[SCAN+rVV10] ScAsS₄ (I-4): electron band mass = 1.17 m_e
[rSCAN] CaHfNb2O8 (I-4m2): electron band mass = 0.83 m_e
[PBEsol] HfGeO4 (Cmmm): electron band mass = 0.34 m_e
[r²SCAN+D3(BJ)] NaAgTlPO₄ (I-4): electron band mass = 0.63 m_e
[HLE17] In₃GaTe₂Se₂ (R3m): electron band mass = 0.16 m_e
[PBEsol] CsRbAg6Te4 (C2/m), -0.8% uniaxial strain along [001]: electron band mass = 0.65 m_e
[HSE06] C₁₄H₁₈Br₂At₂N₂ (P-1), at 3 GPa (remark: doubtful: the cell isn't fully relaxed): electron band mass = 4.08 m_e
[PBEsol+D3(BJ)] HgCd7S6Se2 (P3m1): electron band mass = 0.09 m_e
[r2SCAN] CsMg4SbBi2 (P4/mmm) (remark: doubtful): electron band mass = 0.29 m_e
[mTASK] C₂₆H₂₆S₂ (P-1) (remark: doubtful): electron band mass = 4.11 m_e
[r²SCAN+D3(BJ)] C₄H₆N₄O₃S₂ (P-1), at 6 GPa: electron band mass = 2.34 m_e
[PBEsol+D3(BJ)] C₈H₆S₂ (P2₁/c), +0.75% uniaxial strain along [001]: electron band mass = 2.93 m_e
[r2SCAN] SrCaTi₄O₁₀ (P1) (remark: doubtful): electron band mass = 1.30 m_e
[TASK] B₆As₅Sb (Pm) (remark: doubtful): electron band mass = 0.28 m_e
[rev-vdW-DF2] lead oxalate (PbC₂O₄) (C2/c): electron band mass = 2.53 m_e
[rVV10] C26H26Br2N2Se3 (P-1): electron band mass = 1.65 m_e
[r2SCAN] YAl₃B₄O₁₂ (R32), at 16 GPa: electron band mass = 2.12 m_e
[PBEsol] M-niobium pentoxide: electron band mass = 0.49 m_e [experiment: Nb2O5 (phase not stated): electron mass 3 m_e (density-of-states)]
[r2SCAN] CaAg₂S₂ (P-3m1): electron band mass = 0.20 m_e
[r2SCAN] InB₄N₅ (Imm2): electron band mass = 0.51 m_e
[LDA] ScHfNO₂ (I2₁2₁2₁), +2% biaxial strain in the (001) plane: electron band mass = 0.63 m_e
[r2SCAN] CsRb₃P₂F₁₀ (Pmm2) (remark: doubtful): electron band mass = 1.22 m_e
[TASK] hafnium trisulfide (HfS₃) (P2₁/m): electron band mass = 0.62 m_e
[SCAN] InGaAl₃P₅ (R3m), +1.2% biaxial strain in the (0001) plane (remark: doubtful): electron band mass = 0.37 m_e
[LDA] C23H12F3NO6S4 (P-1), at 2 GPa (remark: doubtful: the cell isn't fully relaxed): electron band mass = 3.02 m_e
[PBEsol] BaBiCuTe₃ (Cmcm): electron band mass = 0.16 m_e
[r2SCAN] LuAgMo₂O₈ (P-3m1) (remark: doubtful): electron band mass = 2.23 m_e
[vdW-DF-cx] Sr₂MgH₆ (P-3m1), +2% uniaxial strain along [11-20] (remark: doubtful): electron band mass = 0.41 m_e
[HSE06] Li₄HF₃ (Pm-3m), +1.5% uniaxial strain along [111], other dimensions held (remark: doubtful: the differences between the cells may be largely numerical noise or rounding): electron band mass = 1.20 m_e
[MGGAC] SnSSe (Ima2): electron band mass = 0.66 m_e
[PBEsol] K₃SbO₄ (P-43n), -4.5% biaxial strain in the (001) plane: electron band mass = 0.49 m_e
[HISS+SOC] Cd₃Be₂Se₄Te (R3m): electron band mass = 0.17 m_e